Simulation summary

According to DFT-PBEsol, the (100) surface of YCo2P2 (space group P4/nmm) (7.7 Å film) has a work function of 4.14 eV.
According to DFT-PBEsol, the (010) facet of monoclinic InAlPSb (space group Cc) (4.2 Å thick layer) has an ionization energy of 5.35 eV.